{"formula": "hexagonal Mg₄PBr₅", "sg": "P6̄2m, #189", "case": "(101̄0) surface plane, slab thickness = 6.8 Å", "xc": "r²SCAN+rVV10", "theoretical minimum vertical band gap [eV]": 3.246}
{"formula": "wurtzite CdTe", "sg": "P63mc", "case": "(11-20) surface, 9.4 Å film", "xc": "DFT-PBEsol", "ionization potential [eV]": 5.5, "experimental value": "CdTe (F-43m): ionisation energy 5.9 eV (photoemission threshold)"}